Simulation summary

crystal, space group, system, method, remark, total spin magnetic moment of the cell [Bohr magnetons], largest on-site spin moment [Bohr magnetons]
Ba2AlTaO6, P4/mmm, "Si incorporated on the Al sublattice, 1 out of 4", DFT (PBE), doubtful, 0.110, 0.022
Al4As2PSb, Pm, "neutral As vacancy (site 1 of 2), 32-atom cell", DFT (PBE), -, 0.924, 0.044
AlNbO4, Cmmm, "N incorporated on the O sublattice (next to 1 Al and 2 Nb), 1 out of 16", DFT (PBE), -, 1, 0.610
CdZn2S3, P3m1, "As substituting for S (next to 1 Cd and 3 Zn), 3.7% As", DFT (PBE), "doubtful: the moment doesn't fit the electron count, so bands are partly filled on this k-mesh", 0.502, 0.104
Al2PAs, R3m, "neutral As vacancy, under +1.2% of biaxial strain in the (0001) plane ({111} on the underlying cubic axes), 52-atom cell", PBEsol0, -, 1, 0.116
In6SbAs2P3, P31m, "Pb incorporated on the In sublattice (next to 1 As and 3 P), 5.56% Pb-doped", r2SCAN meta-GGA, doubtful, 0.500, 0.063
theta-Al2O3, C2/m, "Zr substituting for Al (4-fold site), 1 in 12", DFT (PBEsol), -, 1, 0.900
Rb3Cr2Cl9, P63/mmc, "neutral vacancy on the Rb sublattice (12-fold site), periodic cell with 28 atoms", DFT (PBEsol), -, 11, 2.487
WMoSe4, P-6m2, "Sb substituting for W, 1 in 4", DFT (PBE), -, 0.997, 0.328
ordered Zr0.25Hf0.75O2, P-4m2, "Nb incorporated on the Hf sublattice (site 1 of 2), 1 out of 6", DFT (PBE), "doubtful: the moment doesn't fit the electron count, so bands are partly filled on this k-mesh", 0.875, 0.635
RbBe2BO3F2, R32, "neutral Be vacancy, 36-atom cell", DFT (PBE), -, 2, 0.315
ilmenite-type LiAsO3, R-3, "Sn substituting for As, 12.5% Sn", PBE+D3, -, 1, 0.059